[DFT-r2SCAN] La4MgRu [F-43m]: permittivity at 633 nm (ε1) = -9.0, permittivity at 633 nm (ε2) = 22